First-principles data

Crystal	Symmetry	System	Method	Remark	Result
PbSnSe2	R-3m	(11-20) surface, 4.3 Å film	PBE	doubtful: it includes the strain energy of another functional's geometry	γ_surf 0.15 J/m²
ordered Sn0.25Ge0.75(11-20)	P3m1, No. 156	4.2-Å-thick slab passivated with hydrogen	PBEsol	-	film thickness t between the outermost non-hydrogen atom centers 2.144 Å; minimum interatomic distance excluding H atoms 2.425 Å
Si4C(100)	I-4m2, No. 119	5.3 Å thick film	PBEsol	doubtful: the cells may differ in a second way, such as a distortion that only some of them made, so their differences needn't come from the stated change	work function φ 5.09 eV
C	Fd-3m	(111) surface, 12.3 Å film, hydrogen-capped	HSE06	-	E_vac − E_CBM 0.84 eV
Mg3Cd3S3TeSe2	P31m, No. 157	-	LDA	-	E_form -0.92 eV atom⁻¹
SiGe2N4(010)	P21/m, No. 11	7.6 Å thick film	optB86b-vdW	-	E_vac − E_CBM 5.16 eV
ferroelectric LiTaO3	R3c	(11-20) surface, 7.7 Å film	HSE06@PBE	-	valence band maximum below the vacuum level 8.19 eV
W2Cr2PN3	P3m1, No. 156	-	PET-OMat-S (machine-learned potential)	-	Voigt–Reuss–Hill shear modulus 160.9 GPa; aggregate Young's modulus Y (VRH) 393.5 GPa; elastic stiffness constant C11 411.8 GPa; elastic stiffness constant C12 99.06 GPa; elastic stiffness constant C13 142.1 GPa; elastic stiffness constant C33 580.6 GPa